Computed values

GFN1-xTB (tight binding) run on MoNbS₃Se in P3m1, under 6 GPa finished: average DOS within approximately ±0.4 eV of the Fermi level = 0.521 states/eV per atom